Calculated properties

HSE12s predicts that CuTi2Ge (P4/mmm, No. 123) has a lowest q = 0 optical phonon frequency ν_opt (minus sign if imaginary) of 132.1 cm⁻¹.

DFT-r2SCAN gives Au5Al (Cmmm) a lowest q = 0 optical phonon frequency ν_opt (minus sign if imaginary) of 43.03 cm⁻¹.

DFT-HSE06 gives MnTi3 (Immm, No. 71) (at 3 GPa) a lowest q = 0 optical phonon frequency ν_opt (minus sign if imaginary) of 89.98 cm⁻¹.

DFT-PBEsol predicts that Cu2SiS2Te (Imm2, No. 44) has a lowest q = 0 optical phonon frequency ν_opt (minus sign if imaginary) of 69.60 cm⁻¹.

r²SCAN+D3(BJ) predicts that Mg3S2Se (Immm, No. 71) has a lowest q = 0 optical phonon frequency ν_opt (minus sign if imaginary) of 130.2 cm⁻¹, an orientationally averaged electronic relative permittivity εr,∞ of 5.184 and a directionally averaged long-wavelength refractive index of 2.277.

BEEF-vdW predicts that ScGeNO2 (Imma, No. 74) has a lowest q = 0 optical phonon frequency ν_opt (minus sign if imaginary) of -247.7 cm⁻¹.

DFT-PBEsol predicts that CuKSe (Cmcm, No. 63) has a lowest q = 0 optical phonon frequency ν_opt (minus sign if imaginary) of 32.72 cm⁻¹, an orientationally averaged electronic relative permittivity εr,∞ of 3.985 and a directionally averaged long-wavelength refractive index of 1.996.

DFT-r2SCAN gives BeMgGe2As4 (I-4, No. 82) (on the lattice of MgBeSi2As4) a lowest q = 0 optical phonon frequency ν_opt (minus sign if imaginary) of 80.94 cm⁻¹.

DFT-r2SCAN predicts that gallium(III) nitride (GaN) (R3m, No. 160) (at 5 GPa) has a lowest q = 0 optical phonon frequency ν_opt (minus sign if imaginary) of 89.89 cm⁻¹, an orientationally averaged electronic relative permittivity εr,∞ of 5.371, a directionally averaged long-wavelength refractive index of 2.317 and a birefringence (ne − no) of 0.015. Measurements on GaN (wurtzite, P63mc) at ambient pressure find an electronic permittivity of 5.35 (high-frequency) and a refractive index of 2.5 (298 K, near band gap energy).

HISS gives Sn2InAg (P4/mmm, No. 123) a lowest q = 0 optical phonon frequency ν_opt (minus sign if imaginary) of 26.60 cm⁻¹.

DFT-r2SCAN predicts that CdB2SiO6 (R-3) (on the lattice of CdB2GeO6) has a lowest q = 0 optical phonon frequency ν_opt (minus sign if imaginary) of 124.6 cm⁻¹, an orientationally averaged electronic relative permittivity εr,∞ of 3.289, a directionally averaged long-wavelength refractive index of 1.814 and a birefringence (ne − no) of -0.093.

rev-vdW-DF2 predicts that 2H-TaS2 (P63/mmc) has a lowest q = 0 optical phonon frequency ν_opt (minus sign if imaginary) of 25.69 cm⁻¹.

optPBE-vdW gives fluorite-type nickel disilicide (+1.5% biaxial strain in the (110) plane) a lowest q = 0 optical phonon frequency ν_opt (minus sign if imaginary) of 264.3 cm⁻¹.

DFT-HSE06 gives LaRh2In2B (P4/mmm) a lowest q = 0 optical phonon frequency ν_opt (minus sign if imaginary) of 82.51 cm⁻¹.

DFT-PBEsol predicts that ZnPdMgSr (R3m, No. 160) has a lowest q = 0 optical phonon frequency ν_opt (minus sign if imaginary) of 76.41 cm⁻¹, an ab-plane electron-phonon resistivity at 300 K of 11.96 uOhm cm, a phonon-limited electrical resistivity ρc at 300 K of 28.83 uOhm cm, an electron-phonon interaction constant lambda of 0.367 and an electron mean free path at 300 K of 9.032 nm.

DFT-HSE06 predicts that CrB-type YGe (+1.2% shear strain between [010] and [100]) has a lowest q = 0 optical phonon frequency ν_opt (minus sign if imaginary) of 110.5 cm⁻¹.